{"compound": "α-cristobalite SiO2(101) with 4.9 ≡Si-OH per nm² (one OH per surface Si bearing it)", "system": "etch step (*O)2SiF2 + HCl(g) + H2O(g) → (*O)SiClF2 + *OH + H2O(g) (HCl breaking the Si-O back bond, with H2O as the proton's relay; once the site has reacted with 1 HF), 1.63 nm² cell", "method": "r2SCAN+rVV10", "remark": "the saddle covers only a later part of the step; the saddle covers only part of the step", "net Bader charge on the reacting Si atom at the saddle point [e]": 3.32, "net Bader charge on the reacting Cl atom at the saddle point [e]": -0.74}